Cleavage through a sheet of Fe on Al sites in the (10-10) plane of AlN in P63mc (wurtzite structure, 1.62 Fe per nm² or 1 per 4 primitive cells of the plane, neutral cell, cut between atomic planes 1.79 Å apart, with Al and N outermost on both sides) was studied in r2SCAN+rVV10 on r2SCAN geometries (remark: not checked against measurements), where its change in the rigid work of separation per Fe atom (from the pure crystal's) equals -0.86 eV, its peak traction (in rigid separation, estimated at r2SCAN's peak opening) equals 44.0 GPa and its relative change in the peak traction (from the pure crystal's, estimated at r2SCAN's peak opening) equals -3.1 %.